Crystal, System, Method, Remark, Bader charge of the reacting Rh atom at the transition state [e], Bader charge of the reacting Ti atom at the transition state [e], Bader charge of the reacting Cl atom at the transition state [e]
pristine Rh(111) surface, "reaction TiCl3* → TiCl2* + Cl* (further dissociation; following TiCl4 → TiCl3* + Cl*; the grafted Ti is bonded to three Rh of the surface), surface supercell of 0.99 nm²", r2SCAN+rVV10, r2SCAN+rVV10's magnetism here may be an artefact, 0.04, 1.65, -0.51